DFT results

HISS predicts that interstitial hydrogen close to the interface between Al2O3 and Al0.25Ga0.75N(0001) (1.2 Å into the amorphous Al2O3 from interface 1, the Ga face, (0001), of Al0.25Ga0.75N against Al2O3, bonded to 1 O at charge +1, bonded to 1 Al at charge -1) (remark: one site in one model; its depth differs with its charge; the same calculation in HSE06 missed its lab check) has a transition level above valence band of Al0.25Ga0.75N (+1/-1) of 3.85 eV. HSE06 gives interstitial H near the interface of SiO2 with Al0.25Ga0.75N of either polarity (4.8 Å into the Al0.25Ga0.75N from interface 2, the N face, (000-1), of Al0.25Ga0.75N against SiO2, bonded to 1 N at charge +1, bonded to 2 Al + 1 Ga at charge -1) (remark: one site in one model; a metastable level; this method missed its lab check) a transition level above valence band of Al0.25Ga0.75N (0/-1) of 1.90 eV, a transition level below conduction band of Al0.25Ga0.75N (0/-1) of 1.82 eV, a transition level above valence band of amorphous SiO2 (0/-1) of 2.84 eV and a transition level below conduction band of amorphous SiO2 (0/-1) of 4.63 eV. HSE06 predicts that an N vacancy near the heterointerface of Al0.25Ga0.75N grown pseudomorphically on GaN(0001) (6.1 Å into the Al0.25Ga0.75N from interface 1, the Ga face, (0001), of GaN against Al0.25Ga0.75N, at a site bonded to 1 Al + 3 Ga) (remark: one site in one model; this method missed its lab check) has a transition level above valence band of Al0.25Ga0.75N (+1/0) of 3.31 eV and a transition level below conduction band of Al0.25Ga0.75N (+1/0) of 0.41 eV. TASK predicts that interstitial H near the interface of Si3N4 on the polar faces of Al0.25Ga0.75N (5.4 Å into the amorphous Si3N4 from interface 2, the N face, (000-1), of Al0.25Ga0.75N against Si3N4, bonded to 1 N at charge +1, bonded to 1 Si at charge -1) (remark: one site in one model; a metastable level in HSE06; includes a wider rearrangement of the stack; not converged with the cell's size; the same calculation in HSE06 missed its lab check) has a transition level above valence band of Al0.25Ga0.75N (0/-1) of 1.74 eV.